Computed values

| compound | symmetry | system | method | result |
|---|---|---|---|---|
| LaGaSi | Pmmm | - | HSE06 | DOS within ~0.2 eV of EF 0.198 states/eV per atom |
| HfFe4Pd | F-43m, cubic | +4.5% shear strain between [110] and [001] | TM | DOS within ~0.2 eV of EF 0.847 states/eV per atom; spin polarization near EF -31.43 %; largest on-site spin moment 2.254 Bohr magnetons |
| NbH | Cccm | - | r2SCAN | DOS within ~0.2 eV of EF 0.261 states/eV per atom; average Fermi velocity 6.462 10⁵ m/s; GH 70.06 GPa; Hill Young's modulus EH 187.0 GPa; Voigt-Reuss-Hill Poisson ratio ν_VRH 0.335; longitudinal sound speed in the polycrystalline material 6.121 km s⁻¹ |
| ordered Sn0.25Si0.75 | P-3m1, trigonal | on the lattice of GeSi3 | revTPSS | DOS within ~0.2 eV of EF 0.138 states/eV per atom |
| AlW3 | P4/mmm, tetragonal | - | HSE06 | DOS within ~0.2 eV of EF 0.529 states/eV per atom; average Fermi velocity 6.194 10⁵ m/s |
| RuAl | P4/mmm | - | r2SCAN | DOS within ~0.2 eV of EF 0.760 states/eV per atom; average Fermi velocity 5.763 10⁵ m/s; Drude plasma energy ħω_p averaged over directions 8.020 eV; in-plane Drude plasma frequency 7.998 eV; Drude plasma energy ħω_p along the c axis 8.063 eV; bulk resistivity × MFP, directional mean 5.569 10⁻¹⁶ Ω m² |
| Ta2Si | I4/mcm, tetragonal | - | r2SCAN+rVV10 | DOS within ~0.2 eV of EF 0.497 states/eV per atom |
| BaNiSnSb | Cmcm, orthorhombic | - | rMS-RPBEl | DOS within ~0.2 eV of EF 0.476 states/eV per atom |